Calculations on Ga4Al2P5Sb (Cm) with vdW-DF-C09 (remark: doubtful) yield a conduction-band effective mass of 0.36 m_0.